Simulation summary

Within HSE06 ΔSCF on r2SCAN geometries, an In atom (neighbours O at 2.08, 2.12, 2.13, 2.33 and 2.38 Å; H at 1.93 Å; nearest metal In at 3.12 Å; 1.93 Å from the defect) at an O vacancy holding one H (charge +1; as H on metal; the missing O was bonded to 3 In and 1 Ga; nearest metals In at 2.1 Å, In at 2.3 Å, In at 2.3 Å, Ga at 2.4 Å and Ga at 3.7 Å) in amorphous In-Ga-Zn-O (In:Ga:Zn = 3:2:1) (remark: not checked against measurements; a learned potential made the glass; without the cell's charged background, about 0.2 eV higher per unit of positive charge) is found to have a core-level In 3d binding-energy shift (relative to its element's mean in the defect-free film) of 0.13 eV.
Within HSE06 ΔSCF on r2SCAN geometries, an In atom (neighbours O at 2.05, 2.08, 2.15, 2.43 and 2.45 Å; H at 1.90 Å; nearest metal In at 3.13 Å; 1.9 Å from the defect) at an O vacancy holding one H (charge +1; as H on metal; the missing O was bonded to 4 In; nearest metals In at 2.0 Å, In at 2.3 Å, In at 2.5 Å, In at 2.9 Å and Zn at 3.4 Å) in indium zinc oxide (amorphous, 5 In per 1 Zn) (remark: not checked against measurements; a learned potential made the glass; without the cell's charged background, about 0.2 eV higher per unit of positive charge) is found to have a core-level In 3d binding-energy shift (relative to its element's mean in the defect-free film) of -0.10 eV.
An In atom (with a share of the trapped electrons; neighbours O at 2.18, 2.24 and 2.31 Å; nearest metal Ga at 3.09 Å; 2.82 Å from the defect) at interstitial H (charge -1; as a hydroxyl; nearest metals Ga at 2.3 Å, In at 2.4 Å, In at 2.5 Å, In at 2.7 Å and In at 2.8 Å) in amorphous In-Ga oxide (In:Ga = 2:1) was studied in LAK ΔSCF on r2SCAN geometries (remark: not checked against measurements; a learned potential made the glass; it may ionize in a larger cell; metals trap two of the electrons, and in HSE06 such forms are almost never as stable as charge +1; without the cell's charged background, about 0.2 eV higher per unit of positive charge), where its core-level In 3d binding-energy shift (relative to its element's mean in the defect-free film) equals -0.72 eV.
Within HSE06 ΔSCF on r2SCAN geometries, a metal with a share of the trapped electrons at an O vacancy holding one H (charge -1; with two electrons trapped on metals) in amorphous In-Zn oxide (In:Zn = 1:1) (remark: not checked against measurements; a learned potential made the glass; without the cell's charged background, about 0.2 eV higher per unit of positive charge; most sites may ionize in a larger cell; some sites aren't minima in HSE06; most sites are probably less stable than at charge +1) is found to have a core-level In 3d binding-energy shift (relative to its element's mean in the defect-free film, mean over 20 sites where that is In) of -0.51 eV, a core-level In 3d binding-energy shift (relative to its element's mean in the defect-free film, lowest of 20 sites where that is In) of -0.95 eV, a core-level In 3d binding-energy shift (relative to its element's mean in the defect-free film, highest of 20 sites where that is In) of -0.03 eV, a core-level In 3d binding-energy shift (relative to its element's mean in the defect-free film, mean over the 10 sites where it's bonded to 4 O) of -0.50 eV and a core-level In 3d binding-energy shift (relative to its element's mean in the defect-free film, mean over the 4 sites where it's bonded to 5 O) of -0.58 eV.